Calculated properties

DFT-PBEsol gives AsCaNaO4 in I-4 a C33 of 70.73 GPa, a C44 of 15.10 GPa, an isotropic Poisson ratio (VRH) of 0.325, a polycrystalline longitudinal elastic wave velocity v_l of 4.432 km s⁻¹, a polycrystalline transverse sound velocity of 2.258 km s⁻¹ and a Debye temperature Θ_D from the average sound velocity of 290.7 K.

DFT-HSE06 gives CrNi4 in I4/m a C33 of 311.8 GPa, a C44 of 141.8 GPa, an isotropic Poisson ratio (VRH) of 0.331, a polycrystalline longitudinal elastic wave velocity v_l of 6.302 km s⁻¹, a polycrystalline transverse sound velocity of 3.164 km s⁻¹ and a Debye temperature Θ_D from the average sound velocity of 483.5 K.

DFT-HSE06 predicts that BaCaOS in P63mc has a C33 of 67.72 GPa, a C44 of 24.28 GPa, an isotropic Poisson ratio (VRH) of 0.325, a polycrystalline longitudinal elastic wave velocity v_l of 4.623 km s⁻¹, a polycrystalline transverse sound velocity of 2.357 km s⁻¹ and a Debye temperature Θ_D from the average sound velocity of 265.7 K.

DFT (LDA) gives CaInSiH in P3m1 a C33 of 65.78 GPa, a C44 of 34.00 GPa, an isotropic Poisson ratio (VRH) of 0.231, a polycrystalline longitudinal elastic wave velocity v_l of 4.982 km s⁻¹, a polycrystalline transverse sound velocity of 2.949 km s⁻¹ and a Debye temperature Θ_D from the average sound velocity of 368.0 K.

DFT (LDA) predicts that NaPRb2 in P63/mmc has a C33 of 26.73 GPa, a C44 of 11.19 GPa, an isotropic Poisson ratio (VRH) of 0.255, a polycrystalline longitudinal elastic wave velocity v_l of 3.349 km s⁻¹, a polycrystalline transverse sound velocity of 1.922 km s⁻¹ and a Debye temperature Θ_D from the average sound velocity of 202.7 K.

optPBE-vdW predicts that AsO6SbSr in P312 has a C33 of 116.4 GPa, a C44 of 43.01 GPa, an isotropic Poisson ratio (VRH) of 0.284, a polycrystalline longitudinal elastic wave velocity v_l of 5.826 km s⁻¹, a polycrystalline transverse sound velocity of 3.200 km s⁻¹ and a Debye temperature Θ_D from the average sound velocity of 440.4 K.

DFT-HSE06 predicts that IrRu3Sc2 in R-3m has a C33 of 288.3 GPa, a C44 of 69.17 GPa, an isotropic Poisson ratio (VRH) of 0.365, a polycrystalline longitudinal elastic wave velocity v_l of 5.493 km s⁻¹, a polycrystalline transverse sound velocity of 2.531 km s⁻¹ and a Debye temperature Θ_D from the average sound velocity of 336.5 K.

DFT-PBEsol predicts that CN2NbZr2 in I4mm has a C33 of 591.7 GPa, a C44 of 134.9 GPa, a direction-averaged Drude plasma frequency of 6.585 eV, an in-plane Drude plasma frequency of 7.552 eV, a Drude plasma frequency for light polarized along c of 4.002 eV and a ⟨ρλ⟩ (orientational average) of 8.995 10⁻¹⁶ Ω m².

DFT-PBEsol predicts that MoPtZn in P4mm has a C33 of 242.5 GPa, a C44 of 106.3 GPa, a direction-averaged Drude plasma frequency of 5.369 eV, an in-plane Drude plasma frequency of 5.767 eV, a Drude plasma frequency for light polarized along c of 4.467 eV and a ⟨ρλ⟩ (orientational average) of 10.57 10⁻¹⁶ Ω m².

DFT-PBEsol predicts that Zn3MoN4 in I-42m has a C33 of 210.9 GPa, a C44 of 78.76 GPa, an isotropic Poisson ratio (VRH) of 0.333, a polycrystalline longitudinal elastic wave velocity v_l of 6.307 km s⁻¹, a polycrystalline transverse sound velocity of 3.159 km s⁻¹ and a Debye temperature Θ_D from the average sound velocity of 462.1 K.

DFT-PBEsol predicts that C2GeHf4P in P-6m2 has a C33 of 318.6 GPa, a C44 of 140.2 GPa, an isotropic Poisson ratio (VRH) of 0.229, a polycrystalline longitudinal elastic wave velocity v_l of 5.365 km s⁻¹, a polycrystalline transverse sound velocity of 3.180 km s⁻¹ and a Debye temperature Θ_D from the average sound velocity of 423.5 K.

DFT-PBEsol predicts that MgPt2Sc3 in P4/mmm has a C33 of 98.19 GPa, a C44 of 52.59 GPa, an isotropic Poisson ratio (VRH) of 0.293, a polycrystalline longitudinal elastic wave velocity v_l of 4.283 km s⁻¹, a polycrystalline transverse sound velocity of 2.317 km s⁻¹ and a Debye temperature Θ_D from the average sound velocity of 289.7 K.

DFT-PBEsol predicts that CuOTi2Zr in I4/mcm has a C33 of 298.8 GPa, a C44 of 19.01 GPa and an isotropic Poisson ratio (VRH) of 0.365.

DFT-PBEsol gives CuLaO2 in P63/mmc a C33 of 206.8 GPa, a C44 of 10.43 GPa and an isotropic Poisson ratio (VRH) of 0.388.

DFT-PBEsol predicts that Cs2NaSbSe4 in I-42m has a C33 of 35.82 GPa, a C44 of 2.57 GPa, an isotropic Poisson ratio (VRH) of 0.344, a polycrystalline longitudinal elastic wave velocity v_l of 2.223 km s⁻¹, a polycrystalline transverse sound velocity of 1.085 km s⁻¹ and a Debye temperature Θ_D from the average sound velocity of 111.8 K.

DFT-PBEsol gives ordered Mg2RhSn0.5Ge0.5 in P-6m2 a C33 of 126.1 GPa, a C44 of 45.99 GPa, an isotropic Poisson ratio (VRH) of 0.285, a polycrystalline longitudinal elastic wave velocity v_l of 5.231 km s⁻¹, a polycrystalline transverse sound velocity of 2.869 km s⁻¹ and a Debye temperature Θ_D from the average sound velocity of 362.7 K.

DFT-PBEsol gives Zr4C5 in I4/m a C33 of 377.1 GPa, a C44 of 75.97 GPa, an isotropic Poisson ratio (VRH) of 0.294, a polycrystalline longitudinal elastic wave velocity v_l of 7.168 km s⁻¹, a polycrystalline transverse sound velocity of 3.871 km s⁻¹ and a Debye temperature Θ_D from the average sound velocity of 533.3 K.

DFT-HSE06 predicts that CuIrMg4 in P4/mmm has a C33 of 76.30 GPa, a C44 of 14.56 GPa, an isotropic Poisson ratio (VRH) of 0.331, a polycrystalline longitudinal elastic wave velocity v_l of 4.050 km s⁻¹, a polycrystalline transverse sound velocity of 2.036 km s⁻¹ and a Debye temperature Θ_D from the average sound velocity of 248.6 K.

DFT-HSE06 predicts that B2Mo in P63/mmc has a C33 of 761.5 GPa, a C44 of 246.0 GPa, an isotropic Poisson ratio (VRH) of 0.194, a polycrystalline longitudinal elastic wave velocity v_l of 9.571 km s⁻¹, a polycrystalline transverse sound velocity of 5.900 km s⁻¹ and a Debye temperature Θ_D from the average sound velocity of 931.8 K. As measured, B2Mo (phase not stated) has a Debye temperature of 534 K (calorimetric, low temperature, acoustic modes only convention, low-temperature heat capacity).

DFT-PBEsol predicts that ordered PdNiGe0.5Si0.5 in P4mm has a C33 of 338.0 GPa, a C44 of 70.97 GPa, a direction-averaged Drude plasma frequency of 3.468 eV, an in-plane Drude plasma frequency of 3.536 eV, a Drude plasma frequency for light polarized along c of 3.328 eV and a ⟨ρλ⟩ (orientational average) of 26.45 10⁻¹⁶ Ω m².

DFT-PBEsol predicts that Al6Sc2Zr in P6/mmm has a C33 of 150.8 GPa, a C44 of 84.67 GPa, an isotropic Poisson ratio (VRH) of 0.203, a polycrystalline longitudinal elastic wave velocity v_l of 7.388 km s⁻¹, a polycrystalline transverse sound velocity of 4.513 km s⁻¹ and a Debye temperature Θ_D from the average sound velocity of 567.9 K.

DFT-PBEsol predicts that Ir3MgNb2 in P4/mmm has a C33 of 281.7 GPa, a C44 of 121.9 GPa, an isotropic Poisson ratio (VRH) of 0.309, a polycrystalline longitudinal elastic wave velocity v_l of 4.827 km s⁻¹, a polycrystalline transverse sound velocity of 2.539 km s⁻¹ and a Debye temperature Θ_D from the average sound velocity of 339.7 K.

DFT-PBEsol gives AlCSc2Ti in P4/mmm a C33 of 292.1 GPa, a C44 of 93.96 GPa, a direction-averaged Drude plasma frequency of 2.946 eV, an in-plane Drude plasma frequency of 2.881 eV, a Drude plasma frequency for light polarized along c of 3.070 eV and a ⟨ρλ⟩ (orientational average) of 19.54 10⁻¹⁶ Ω m².

DFT-PBEsol predicts that BeCdSnSiP4 in I-4 has a C33 of 124.4 GPa, a C44 of 54.82 GPa, a highest zone-center phonon frequency of the computed cell of 513.4 cm⁻¹, an energy relative to the composition-weighted average of BeCdSn2P4 and BeCdSi2P4 in their I-4 forms of 28.69 meV atom⁻¹, an isotropic Poisson ratio (VRH) of 0.271 and a polycrystalline longitudinal elastic wave velocity v_l of 5.836 km s⁻¹.

DFT-PBEsol predicts that Pd5SnY in P4/mmm has a C33 of 190.4 GPa, a C44 of 69.10 GPa, an isotropic Poisson ratio (VRH) of 0.339, a polycrystalline longitudinal elastic wave velocity v_l of 4.604 km s⁻¹, a polycrystalline transverse sound velocity of 2.272 km s⁻¹ and a Debye temperature Θ_D from the average sound velocity of 292.3 K.

DFT-r2SCAN gives MnAg2 in P4/nmm (remark: not the ground state) a C33 of 77.42 GPa, a C44 of 51.16 GPa, a largest single-site spin moment (m_max) of 3.785 μ_B, an isotropic Poisson ratio (VRH) of 0.289, a polycrystalline longitudinal elastic wave velocity v_l of 3.562 km s⁻¹ and a polycrystalline transverse sound velocity of 1.941 km s⁻¹.

DFT-PBEsol gives Cd4Co in I4/m a C33 of 138.0 GPa, a C44 of 50.67 GPa, an isotropic Poisson ratio (VRH) of 0.364, a polycrystalline longitudinal elastic wave velocity v_l of 3.240 km s⁻¹, a polycrystalline transverse sound velocity of 1.499 km s⁻¹ and a Debye temperature Θ_D from the average sound velocity of 191.5 K.

GAM predicts that HfRuNiSi2 in I-4m2 has a C33 of 384.8 GPa, a C44 of 136.9 GPa, an isotropic Poisson ratio (VRH) of 0.282, a polycrystalline longitudinal elastic wave velocity v_l of 6.283 km s⁻¹, a polycrystalline transverse sound velocity of 3.464 km s⁻¹ and a Debye temperature Θ_D from the average sound velocity of 479.4 K.

DFT (LDA) predicts that LiScTe2 in P-3m1 has a C33 of 68.64 GPa, a C44 of 31.46 GPa, an isotropic Poisson ratio (VRH) of 0.217, a polycrystalline longitudinal elastic wave velocity v_l of 3.909 km s⁻¹, a polycrystalline transverse sound velocity of 2.350 km s⁻¹ and a Debye temperature Θ_D from the average sound velocity of 268.5 K.

DFT-PBEsol gives CHf2N3Ti2 in P3m1 a C33 of 584.2 GPa, a C44 of 103.9 GPa, an isotropic Poisson ratio (VRH) of 0.262, a polycrystalline longitudinal elastic wave velocity v_l of 6.877 km s⁻¹, a polycrystalline transverse sound velocity of 3.908 km s⁻¹ and a Debye temperature Θ_D from the average sound velocity of 589.1 K.

DFT-PBEsol gives As2Ga4NSb in I-42m a C33 of 116.0 GPa, a C44 of 61.85 GPa, an isotropic Poisson ratio (VRH) of 0.260, a polycrystalline longitudinal elastic wave velocity v_l of 4.956 km s⁻¹, a polycrystalline transverse sound velocity of 2.822 km s⁻¹ and a Debye temperature Θ_D from the average sound velocity of 342.6 K.

DFT-PBEsol gives C2CrMoNbV in P4mm a C33 of 496.7 GPa, a C44 of 138.7 GPa, an isotropic Poisson ratio (VRH) of 0.257, a polycrystalline longitudinal elastic wave velocity v_l of 7.977 km s⁻¹, a polycrystalline transverse sound velocity of 4.562 km s⁻¹ and a Debye temperature Θ_D from the average sound velocity of 673.0 K.